Computed values

| Crystal | Space group | System | Method | Result |
|---|---|---|---|---|
| CaMgSi2O6 (calcium magnesium disilicate) | C2/c | N_O, 8f site at (0.15, 0.49, 0.43) | r2SCAN with HSE06 band edges | emission FWHM at 300 K for electron capture in charge state 0 0.84 eV |
| YbIrIn5(112) surface | P4/mmm | terminated by 2 In over YbIrIn | DFT-r2SCAN | mean in-plane tensile surface stress 1.6 N/m |
| Bi2MnSe4 | C2/m | (31-2) surface, ending in Se over Bi | r2SCAN+rVV10 | local magnetic moment of the topmost Mn atoms 4.30 Bohr magnetons |
| BaSe3 (barium triselenide) | P-42_1m | I_Se, crystallographic site 4e at (0.19, 0.69, 0.48), synthesis conditions most favoring the defect | r2SCAN+rVV10 with HSE06 band edges | formation energy in the +1 charge state with the Fermi level at the valence band maximum 0.57 eV; formation energy in the 0 charge state with the Fermi level at the valence band maximum 1.54 eV; formation energy in the -1 charge state with the Fermi level at the valence band maximum 2.96 eV |